Simulation summary

Ru(0001) with 1 ML of H in fcc sites, C atom (bonded to 2 H, N and C; one of 4 alike) of intact adsorbed SiH2(NEt2)2, coverage 0.63 per nm² by RPBE ΔSCF on r2SCAN+rVV10 geometries (remark: not checked against measurements; at best metastable, as a reacted form is lower) → core-level C 1s binding-energy shift (relative to C bonded to 2 H, N and C in gaseous SiH2(NEt2)2, after adding the adsorbate-free surface's work function) -0.77 eV
clean Ir(111) surface, C atom (in CO; bonded to O, and to Ir of the surface) of the adsorbed product of the step Ni(CO)4 → Ni(CO)3* + CO*, coverage 0.98 per nm² by PBEsol ΔSCF on r2SCAN+rVV10 geometries (remark: not checked against measurements; the product may have lower forms) → C 1s BE shift (adsorbate-free surface WF added, ref. C bound to O and Ni in Ni(CO)4 gas) -2.24 eV
bare monoclinic HfO2(-111), C atom (in CH3Cl2Si; bonded to 3 H and Si) of reacted SiMeCl3 (split into CH3Cl2Si (on Hf and O) and Cl (on Hf)), coverage 0.76 per nm² by HSE06 ΔSCF on r2SCAN+rVV10 geometries (remark: not checked against measurements; other products may be lower) → core-level C 1s binding-energy shift (relative to C bonded to 3 H and Si in gaseous SiMeCl3) -0.73 eV
half-monolayer (2×1) phase of O in triply coordinated sites on Mo(110), C atom (in C3H8N; bonded to 2 H, N and C) of reacted Zr(NEtMe)4 (split into C9H24N3Zr (on Mo and O) and C3H8N (on Mo)), coverage 0.55 per nm² by PBEsol ΔSCF on r2SCAN+rVV10 geometries (remark: not checked against measurements; other products may be lower) → core-level C 1s binding-energy shift (relative to C bonded to 2 H, N and C in gaseous Zr(NEtMe)4, after adding the adsorbate-free surface's work function) -0.46 eV